With r2SCAN+rVV10//rev-vdW-DF2, we obtain for Al(CH3)Br(ads) → Al(CH3)(ads) + Br(ads) on Al-terminated D023-ZrAl3(110) (remark: this method puts whole depositions too far uphill) a reaction energy for separately adsorbed reactants and products of -0.16 eV.
With RPBE//rev-vdW-DF2, we obtain for the reaction Al(N(CH3)2)3I* → Al(N(CH3)2)3* + I* on Al/Cu-terminated η2-CuAl(001) (axes b < c < a) (remark: this method puts whole depositions too far uphill) a reaction energy for separately adsorbed reactants and products of -0.43 eV.
With r2SCAN+rVV10//rev-vdW-DF2, we obtain for the reaction cyclo[CH(O)CHCHCHCHCH]* → C6H6* + O* on W(110) (remark: not checked against measurements) a reaction energy for separately adsorbed reactants and products of -1.98 eV.
With RPBE//rev-vdW-DF2, we obtain for the conversion of adsorbed HCOOH to adsorbed COOH plus adsorbed hydrogen on Ru(0001) covered beforehand by 1.3 COD per nm² (1.59 nm² cell, cod: 1,5-cyclooctadiene) (remark: not checked against measurements) a reaction energy for separately adsorbed reactants and products of -0.77 eV.
With RPBE//rev-vdW-DF2, we obtain for the reaction Cu(dmap)* → Cu(CH3N(CH2)CH2CH(CH3)O)* + H* on Al/Cu-terminated θ-CuAl2(101) (dmap: 1-dimethylamino-2-propoxide) (remark: this method puts whole depositions too far uphill; the surface itself rearranges) a reaction energy for separately adsorbed reactants and products of 0.36 eV.
With RPBE//rev-vdW-DF2, we obtain for the decomposition of surface-bound CH3C(O)2CHC(CH3)O to surface-bound CH3C(O)2CHC(CH2)O and hydrogen adatom on Rh(100) (remark: not checked against measurements) a reaction energy for separately adsorbed reactants and products of -0.38 eV.
With r2SCAN+rVV10//rev-vdW-DF2, we obtain for the surface reaction AlClF2_ads → AlClF_ads + F_ads on RuAl(110), Al/Ru termination (remark: this method puts whole depositions too far uphill; the slab's lower magnetic state isn't used) a reaction energy for separately adsorbed reactants and products of 0.64 eV.
With r2SCAN on r2SCAN+rVV10 geometries, we obtain for the reaction Si-O + HCl → Si-Cl + H-O of one molecule with one Si-O bond in glassy Zn2SiO4 (at one 1.61 Å bond picked for a low transition state, with the attacked Si bonded to 4 O, and the leaving O to 1 Si and 2 Zn at angles of 100° and 163° to the bond) (remark: the same calculation in r2SCAN+rVV10 missed its lab check on reaction energies; a learned potential made the glass; other bonds change too; the search is unsure in glasses with a metal; the molecule splits at another bond first) an energy of the product minus that of the free molecule plus the empty glass of 1.05 eV.
Calculations on the surface reaction cyclo[CH(SiCl2)CHCHCHCH]* → (Cp)* + SiCl2* over the (110) surface of tetragonal MoSi2, Mo/Si-terminated with r2SCAN+rVV10//rev-vdW-DF2 (remark: not checked against measurements) yield a reaction energy for separately adsorbed reactants and products of 0.45 eV.
Calculations on the reaction CH3C(CH)O* → CH3CO* + CH* on Pt(111) with optB88-vdW//rev-vdW-DF2 (remark: not checked against measurements) yield a reaction energy for separately adsorbed reactants and products of -0.54 eV.
Calculations on the etch step (*Ge)2GeF2 + Cl(g) → (*Ge)GeClF2 + *Ge• (Cl• breaking the Ge-Ge back bond; once the site has reacted with 1 F2) on (111) surface of germanium with one F atop every top-layer Ge atom (1.25 nm² cell) with HSE06-D3(BJ)//r2SCAN+rVV10 with a ωB97M-V cluster correction (remark: not checked against measurements; an adsorbed atom starts beneath the surface; the path was followed in a higher electronic state; without the halogen atom's spin-orbit coupling) yield an energy change from the separated reactants to the product of -1.93 eV.
With rev-vdW-DF2, we obtain for CH3N(CH2)CH2CH2N(CH3)CH3* dissociation to CH3N(CH3)CH2CH2NCH3* + CH2* on NiAl(100)-Al (remark: not checked against measurements) a reaction energy for separately adsorbed reactants and products of -1.10 eV.